Na5MnI8 (Cmmm) by r2SCAN+U+rVV10 → electron effective mass 5.00 electron masses
monoclinic TlCrS₂ (P2₁/m) by r2SCAN → electron effective mass 0.43 electron masses
triclinic RbBiH₂F₈ (P1̄) by r2SCAN+rVV10 → electron effective mass 1.80 electron masses
cubic Mg₃Si₆P₈ (P4₃32) by r2SCAN → electron effective mass 2.10 electron masses
tetragonal TlRa₂BiO₆ (I4/m) by r2SCAN → electron effective mass 0.76 electron masses
orthorhombic TlNpTaO₆ (Imma) by r2SCAN → electron effective mass 3.70 electron masses
monoclinic LiBiBr₄ (C2/m) by r2SCAN+rVV10 → electron effective mass 0.47 electron masses
rhombohedral Sc₆RhO₁₂ (R3̄) by r2SCAN → electron effective mass 12.00 electron masses
monoclinic SrZnCmRuO₆ (Pc) by r2SCAN → electron effective mass 3.90 electron masses
Ba3(AsO4)2 (R-3m) by r2SCAN → electron effective mass 0.44 electron masses
C18H15ClN2O2S (P-1) by r2SCAN+rVV10 → electron effective mass 7.00 electron masses
tetragonal Cu₂ZnO₄ (I4₁/amd) by r2SCAN → electron effective mass 2.00 electron masses